strontium silver arsenide SrAgAs in P6_3/mmc
functional: HSE06 + SOC
a-axis Seebeck coefficient α_a (undoped, T = 300 K): -267 μV K⁻¹
a-axis Seebeck coefficient α_a (undoped, T = 600 K): -157 μV K⁻¹
a-axis Seebeck coefficient α_a (undoped, T = 900 K): -85 μV K⁻¹
thermopower S (undoped, c direction, 300 K): -365 μV K⁻¹
thermopower S (undoped, c direction, 600 K): -186 μV K⁻¹
thermopower S (undoped, c direction, 900 K): -117 μV K⁻¹

La2Zr2O5Se2 in I4/mmm
functional: r2SCAN meta-GGA
position of the strongest Raman peak: 478 1/cm
% of total integrated Raman intensity in the dominant peak: 39
Raman efficiency of the strongest peak: 400 ×10⁻⁹ per cm per sr
Raman efficiency (total): 1000 ×10⁻⁹ per cm per sr
average ion-clamped dielectric constant: 5.37

strontium hafnium oxide Sr4Hf3O10 in I4/mmm, electrons
functional: HSE06 + SOC
thermopower at 900 K for a doping level of 1e+18 cm⁻³: -591 μV K⁻¹
thermopower at 900 K for a doping level of 1e+19 cm⁻³: -394 μV K⁻¹
thermopower at 900 K for a doping level of 1e+20 cm⁻³: -206 μV K⁻¹
thermopower at 900 K for a doping level of 1e+21 cm⁻³: -96 μV K⁻¹

pseudocubic CdIn2Se4
functional: HSE06 hybrid DFT
electronic dielectric constant: 6.39
refractive index: 2.53
double refraction: 0.030
sub-bandgap reflectance: 0.188
electronic polarisability: 30.7 Å³ per formula unit

Sr2CuInO3S in P4/nmm
functional: r2SCAN + SOC
remark: The undoped crystal's own electrons and holes change the coefficient by 10 μV/K or more up to 10¹⁸ per cm³ at 900 K, and the second set's often at heavier doping and lower temperature too. Those values hang on the gap, and on giving electrons and holes the same relaxation time. r2SCAN usually makes a gap too narrow. HSE06 gives these bands a gap of 2.00 eV
undoped Seebeck coefficient at 600 K in the density-of-states scattering model: -980 μV K⁻¹
undoped Seebeck coefficient at 900 K in the density-of-states scattering model: -658 μV K⁻¹

silver zinc gallium sulfide AgZnGaS3 in Cm
functional: r2SCAN + SOC
electrical conductivity per relaxation time σ/τ of the undoped material at 900 K: 0.0031 ×10¹⁸ per Ω m s

Mn3GeC in I4/mcm
functional: r2SCAN meta-GGA
phonon free energy at 50 K: 53 meV atom⁻¹
phonon free energy at 100 K: 51 meV atom⁻¹
phonon free energy at 200 K: 40 meV atom⁻¹
phonon free energy at 298 K: 20 meV atom⁻¹
phonon free energy at 600 K: -80 meV atom⁻¹
phonon free energy at 1000 K: -270 meV atom⁻¹

gallium selenide GaSe2 in P1
functional: r2SCAN+rVV10 and r2SCAN
maximum longitudinal piezoelectric stress coefficient: 1.43 C/m²
maximum longitudinal piezoelectric coefficient d_33*: 31.6 pC/N
maximum shear piezoelectric coefficient d: 37.0 pC/N
magnitude of the hydrostatic piezoelectric coefficient d_h: 29.7 pC/N
maximum g_33 over all directions: 196 mV m/N
max. thickness-mode k²: 17.4 %

adamite (Zn2(AsO4)(OH))
functional: r2SCAN meta-GGA
phonon free energy at 50 K: 96 meV atom⁻¹
phonon free energy at 100 K: 94 meV atom⁻¹
phonon free energy at 200 K: 84 meV atom⁻¹
phonon free energy at 298 K: 68 meV atom⁻¹
phonon free energy at 600 K: -15 meV atom⁻¹
phonon free energy at 1000 K: -178 meV atom⁻¹

YBO3 in P-1, T/K = 300
functional: r2SCAN meta-GGA
frequency at 50% cumulative lattice thermal conductivity for 100 nm grains: 83 1/cm
frequency at 90% cumulative lattice thermal conductivity for 100 nm grains: 229 1/cm

tetragonal Ru2Si3, holes
functional: r2SCAN + SOC
remark: The undoped crystal's own electrons and holes change the coefficient by 10 μV/K or more up to 10¹⁸ per cm³ at 600 K and up to 10¹⁹ at 900 K, and the second set's often at heavier doping and lower temperature too. Those values hang on the gap, and on giving electrons and holes the same relaxation time. HSE06 gives these bands a gap of 0.87 eV
thermopower at 900 K for a doping level of 1e+18 cm⁻³: 159 μV K⁻¹
thermopower at 900 K for a doping level of 1e+19 cm⁻³: 302 μV K⁻¹
thermopower at 900 K for a doping level of 1e+20 cm⁻³: 219 μV K⁻¹
thermopower at 900 K for a doping level of 1e+21 cm⁻³: 103 μV K⁻¹

magnesium indium gallium selenide MgInGaSe4 in I-4
functional: r2SCAN+rVV10
minimum Ga–Se interatomic distance: 2.41 angstrom
minimum Mg–Se interatomic distance: 2.57 angstrom
minimum In–Se interatomic distance: 2.59 angstrom

SrCdB2O5 in C2/c
functional: r2SCAN meta-GGA
mean on-site interatomic force constant (IFC) for Sr: 120 N/m
mean on-site interatomic force constant (IFC) for Cd: 141 N/m
mean on-site interatomic force constant (IFC) for B: 615 N/m
mean on-site interatomic force constant (IFC) for O: 330 N/m

nickel boride Ni4B3 in C2/c
functional: DFT (PBEsol)
intrinsic resistivity at 300 K: 34 μΩ-cm

PdSO4 in C2/c
functional: r2SCAN + SOC
remark: The undoped crystal's own electrons and holes change the coefficient by 10 μV/K or more up to 10¹⁸ per cm³ at 900 K, and the second set's often at heavier doping and lower temperature too. Those values hang on the gap, and on giving electrons and holes the same relaxation time. r2SCAN usually makes a gap too narrow. HSE06 gives these bands a gap of 3.15 eV; The holes are so heavy that they may hop rather than move in bands, which the calculation assumes
intrinsic thermopower at 900 K: -262 μV K⁻¹

zircon-type YAsO4 in I4_1/amd, T/K = 300
functional: r2SCAN meta-GGA
κ_L: 13 W/(m K)
lattice thermal conductivity κ_pure of isotopically pure material: 13 W/(m K)
lattice thermal conductivity at a grain size of 100 nm: 8.9 W/(m K)
lattice contribution to the thermal diffusivity: 5.8 mm²/s
C_V per unit volume: 2.32 MJ/(m³ K)
C_v-weighted anharmonic phonon linewidth as % of frequency: 1.2